Simulation summary

* InGaZnO$_4$ in the amorphous phase, In atom (bonded to 6 O; 2.93 Å from the defect) at an O vacancy holding one H (charge -1; as H on metal; the missing O was bonded to 1 In and 2 Ga; nearest metals Ga at 1.5 Å, Zn at 1.6 Å, Zn at 2.3 Å, Ga at 2.5 Å and Ga at 3.0 Å): r2SCAN meta-GGA (remark: such values missed their lab check, which had only other elements; a learned potential made the glass; metals trap two of the electrons, and in HSE06 such forms are almost never as stable as charge +1; the sign means little, as η is near 1) QCC C_Q for In-115 150 MHz, electric field gradient asymmetry parameter 0.92